Simulation summary

With r2SCAN, we obtain for K₂NaGdF₆ (No. 225) an electron density of states mass of 1.2 m_e, an effective density of conduction states at 300 K of 3.2e+19 per cm³, a distance to the next conduction band of its spin of 0.03 eV, a distance to the conduction bottom of the other spin of 0.08 eV, a hole mass of 26 m_e and a hole density of states mass of 23 m_e.
Calculations on HPOF2 (Pbca) with r²SCAN+rVV10 yield an electron density of states mass of 1.8 m_e, an effective density of conduction states at 300 K of 6.1e+19 per cm³, a distance to the next conduction band of 0.00 eV, a hole mass of 14 m_e, a hole density of states mass of 24 m_e and an effective density of valence states at 300 K of 3e+21 per cm³.
Calculations on α-RuP4 (P21/c) with r2SCAN yield an electron density of states mass of 3.1 m_e, an effective density of conduction states at 300 K of 1.4e+20 per cm³, a distance to the next conduction band of 0.35 eV, a hole mass of 0.59 m_e, a hole density of states mass of 1.7 m_e and an effective density of valence states at 300 K of 5.4e+19 per cm³.
Calculations on RaGdCuS₃ (No. 63) with r2SCAN yield an electron density of states mass of 0.64 m_e, an effective density of conduction states at 300 K of 1.3e+19 per cm³, a distance to the next conduction band of its spin of 0.50 eV, a hole mass of 1.2 m_e, a hole density of states mass of 1.3 m_e and an effective density of valence states at 300 K of 3.7e+19 per cm³.
With r2SCAN, we obtain for Eu₃CmV₄O₁₆ (No. 21) an electron density of states mass of 17 m_e, an effective density of conduction states at 300 K of 1.8e+21 per cm³, a distance to the next conduction band of its spin of 0.00 eV, a distance to the conduction bottom of the other spin of 2.61 eV, a hole mass of 13 m_e and a hole density of states mass of 9.9 m_e.
With r2SCAN, we obtain for BaMoO₄ (barium molybdate) (No. 62) an electron density of states mass of 8.1 m_e, an effective density of conduction states at 300 K of 5.8e+20 per cm³, a distance to the next conduction band of 0.00 eV, a hole mass of 4.0 m_e, a hole density of states mass of 5.0 m_e and an effective density of valence states at 300 K of 2.8e+20 per cm³.
Calculations on K₃La(PO₄)₂ (No. 11) with r2SCAN yield an electron density of states mass of 36 m_e, an effective density of conduction states at 300 K of 5.4e+21 per cm³, a distance to the next conduction band of 0.00 eV, a hole mass of 12 m_e, a hole density of states mass of 18 m_e and an effective density of valence states at 300 K of 1.9e+21 per cm³.
Calculations on Rb2AgBrCl3 (Amm2) with r²SCAN+rVV10 yield an electron density of states mass of 10 m_e, an effective density of conduction states at 300 K of 8.2e+20 per cm³, a distance to the next conduction band of its spin of 2.97 eV, a hole mass of 4.5 m_e, a hole density of states mass of 9.7 m_e and an effective density of valence states at 300 K of 7.6e+20 per cm³.
Calculations on Cs₃SrMn₂Cl₉ (No. 164) with r²SCAN+U+rVV10 yield an electron density of states mass of 10 m_e, an effective density of conduction states at 300 K of 8.3e+20 per cm³, a distance to the next conduction band of its spin of 0.00 eV, a hole mass of 8.5 m_e, a hole density of states mass of 13 m_e and an effective density of valence states at 300 K of 1.2e+21 per cm³.
Calculations on Ba₂CaZn₃F₁₂ (No. 166) with r2SCAN yield an electron density of states mass of 0.52 m_e, an effective density of conduction states at 300 K of 9.3e+18 per cm³, a distance to the next conduction band of 1.45 eV, a hole mass of 1.9 m_e, a hole density of states mass of 4.4 m_e and an effective density of valence states at 300 K of 2.3e+20 per cm³.
Calculations on Ba₂ScTaSe₆ (No. 225) with r²SCAN+rVV10 yield an electron density of states mass of 1.6 m_e, an effective density of conduction states at 300 K of 5.1e+19 per cm³, a distance to the next conduction band of 0.00 eV, a hole mass of 0.75 m_e, a hole density of states mass of 2.0 m_e and an effective density of valence states at 300 K of 7.4e+19 per cm³.
Calculations on CsGeVCl₆ (No. 149) with r²SCAN+U+rVV10 yield an electron density of states mass of 6.7 m_e, an effective density of conduction states at 300 K of 4.3e+20 per cm³, a distance to the next conduction band of its spin of 1.60 eV, a distance to the conduction bottom of the other spin of 1.42 eV, a hole mass of 3.4 m_e and a hole density of states mass of 4.7 m_e.
Calculations on GdPtSbO₆ (No. 149) with r2SCAN yield an electron density of states mass of 2.9 m_e, an effective density of conduction states at 300 K of 1.2e+20 per cm³, a distance to the next conduction band of its spin of 0.24 eV, a distance to the conduction bottom of the other spin of 0.07 eV, a hole mass of 2.9 m_e and a hole density of states mass of 6.3 m_e.
Calculations on Rb3BO3 (P21/c) with r2SCAN yield an electron density of states mass of 0.47 m_e, an effective density of conduction states at 300 K of 8.2e+18 per cm³, a distance to the next conduction band of 1.37 eV, a hole mass of 28 m_e, a hole density of states mass of 17 m_e and an effective density of valence states at 300 K of 1.8e+21 per cm³.
With r2SCAN, we obtain for Sm2US5 (Pnma) an electron density of states mass of 0.51 m_e, an effective density of conduction states at 300 K of 9.1e+18 per cm³, a distance to the next conduction band of its spin of 0.13 eV, a distance to the conduction bottom of the other spin of 0.36 eV, a hole mass of 2.8 m_e and a hole density of states mass of 2.5 m_e.
Calculations on Rb₂KNpO₄ (No. 12) with r2SCAN yield an electron density of states mass of 18 m_e, an effective density of conduction states at 300 K of 2e+21 per cm³, a distance to the next conduction band of its spin of 0.00 eV, a distance to the conduction bottom of the other spin of 0.47 eV, a hole mass of 18 m_e and a hole density of states mass of 13 m_e.
With r²SCAN+rVV10, we obtain for C₇H₁₀O₄S₂ (No. 9) an electron density of states mass of 5.3 m_e, an effective density of conduction states at 300 K of 3e+20 per cm³, a distance to the next conduction band of 0.00 eV, a hole mass of 18 m_e, a hole density of states mass of 14 m_e and an effective density of valence states at 300 K of 1.3e+21 per cm³.
Calculations on C₁₄H₈ClCuN₄ (No. 13) with r²SCAN+rVV10 yield an electron density of states mass of 5.1 m_e, an effective density of conduction states at 300 K of 2.9e+20 per cm³, a distance to the next conduction band of 0.00 eV, a hole mass of 9.5 m_e, a hole density of states mass of 8.4 m_e and an effective density of valence states at 300 K of 6.1e+20 per cm³.
With r2SCAN, we obtain for MgAl₂O₄ (magnesium aluminate) (No. 160) an electron density of states mass of 0.40 m_e, an effective density of conduction states at 300 K of 6.2e+18 per cm³, a distance to the next conduction band of 2.39 eV, a hole mass of 6.9 m_e, a hole density of states mass of 9.3 m_e and an effective density of valence states at 300 K of 7.1e+20 per cm³.
With r²SCAN+rVV10, we obtain for BaGdCl₅ (No. 15) an electron density of states mass of 36 m_e, an effective density of conduction states at 300 K of 5.4e+21 per cm³, a distance to the next conduction band of its spin of 0.00 eV, a distance to the conduction bottom of the other spin of 0.87 eV, a hole mass of 1.4 m_e and a hole density of states mass of 1.0 m_e.
Calculations on Ba2CdTe3 (Pnma) with r²SCAN+rVV10 yield an electron density of states mass of 0.54 m_e, an effective density of conduction states at 300 K of 9.9e+18 per cm³, a distance to the next conduction band of 0.00 eV, a hole mass of 0.94 m_e, a hole density of states mass of 1.1 m_e and an effective density of valence states at 300 K of 2.7e+19 per cm³.
Calculations on C₁₆H₁₂Br₂CuN₄ (No. 2) with r²SCAN+rVV10 yield an electron density of states mass of 19 m_e, an effective density of conduction states at 300 K of 2e+21 per cm³, a distance to the next conduction band of its spin of 0.93 eV, a hole density of states mass of 12 m_e, an effective density of valence states at 300 K of 1e+21 per cm³ and a distance to the next valence band of its spin of 0.24 eV.
Calculations on Rb2HfTeS2 (Cmcm) with r²SCAN+rVV10 yield an electron density of states mass of 1.4 m_e, an effective density of conduction states at 300 K of 3.9e+19 per cm³, a distance to the next conduction band of 0.73 eV, a hole mass of 0.96 m_e, a hole density of states mass of 1.6 m_e and an effective density of valence states at 300 K of 5.2e+19 per cm³.
Calculations on GaAl₂P₃ (No. 9) with r2SCAN yield an electron density of states mass of 0.84 m_e, an effective density of conduction states at 300 K of 1.9e+19 per cm³, a distance to the next conduction band of 0.48 eV, a hole mass of 0.56 m_e, a hole density of states mass of 1.9 m_e and an effective density of valence states at 300 K of 6.8e+19 per cm³.
Calculations on Mg(ClO₄)₂ (magnesium perchlorate) (No. 14) with r2SCAN yield an electron density of states mass of 0.69 m_e, an effective density of conduction states at 300 K of 1.4e+19 per cm³, a distance to the next conduction band of 1.16 eV, a hole mass of 6.9 m_e, a hole density of states mass of 9.0 m_e and an effective density of valence states at 300 K of 6.7e+20 per cm³.
Calculations on Ca2AlTiSi2O9F (P-1) with r2SCAN yield an electron density of states mass of 4.3 m_e, an effective density of conduction states at 300 K of 2.2e+20 per cm³, a distance to the next conduction band of 0.04 eV, a hole mass of 9.3 m_e, a hole density of states mass of 11 m_e and an effective density of valence states at 300 K of 9.2e+20 per cm³.
Calculations on Zn3In2O6 (P21/m) with r2SCAN yield an electron density of states mass of 0.20 m_e, an effective density of conduction states at 300 K of 2.3e+18 per cm³, a distance to the next conduction band of 1.45 eV, a hole mass of 2.1 m_e, a hole density of states mass of 4.0 m_e and an effective density of valence states at 300 K of 2e+20 per cm³.
Calculations on Bi₃AsO₇ (No. 2) with r2SCAN yield an electron density of states mass of 1.3 m_e, an effective density of conduction states at 300 K of 3.7e+19 per cm³, a distance to the next conduction band of 0.31 eV, a hole mass of 3.0 m_e, a hole density of states mass of 3.9 m_e and an effective density of valence states at 300 K of 1.9e+20 per cm³.
With r²SCAN+U, we obtain for Cs₂GeVF₆ (No. 225) an electron density of states mass of 1.9 m_e, an effective density of conduction states at 300 K of 6.8e+19 per cm³, a distance to the next conduction band of its spin of 0.27 eV, a distance to the conduction bottom of the other spin of 0.23 eV, a hole mass of 29 m_e and a hole density of states mass of 27 m_e.
With r2SCAN, we obtain for DyPN2 (Pmmn) an electron density of states mass of 1.1 m_e, an effective density of conduction states at 300 K of 2.8e+19 per cm³, a distance to the next conduction band of 0.00 eV, a hole mass of 0.70 m_e, a hole density of states mass of 1.4 m_e and an effective density of valence states at 300 K of 4.3e+19 per cm³.
Calculations on CoSO4 (Cmcm) with r²SCAN+U yield an electron density of states mass of 42 m_e, an effective density of conduction states at 300 K of 6.9e+21 per cm³, a distance to the next conduction band of its spin of 0.00 eV, a hole mass of 5.9 m_e, a hole density of states mass of 6.2 m_e and an effective density of valence states at 300 K of 3.8e+20 per cm³.
Calculations on Rb₂Cu₂ThS₄ (No. 12) with r2SCAN yield an electron density of states mass of 1.8 m_e, an effective density of conduction states at 300 K of 6.2e+19 per cm³, a distance to the next conduction band of 0.87 eV, a hole mass of 1.3 m_e, a hole density of states mass of 3.5 m_e and an effective density of valence states at 300 K of 1.6e+20 per cm³.